Simulation summary

According to GGA-PBEsol, SrIrSi (P4/nmm) has a volume of 23.1 Å3/atom. According to r²SCAN, Ru3Cu2Ag (P3m1) (on the lattice of Ru3Ir2Ag) has a magnetization M of 0.22 Bohr magnetons per atom. At the rVV10 level, TaGaSeCl4 (C2) (-3% uniaxial strain along [100]) shows a volume of 26.7 Å3/atom. According to HSE06+D3(BJ), HfV3S3Se5 (P3m1) (on the lattice of HfSn3S3Se5) has a DOS within ~0.4 eV of E_F of 0.308 states/eV per atom, a spin polarization ratio near the Fermi energy of 71.47 % and a largest atomic spin magnetic moment of 1.776 Bohr magnetons.